Computed values

formula; symmetry; system; functional; cubic anharmonic force as a percentage of the harmonic force at classical thermal displacements; % of heat-carrying phonon scattering from 4ph processes; coherence contribution to lattice thermal conductivity in percent
SrMgZnF6; P-31c; at 300 K; DFT-r2SCAN; 22; 9; 13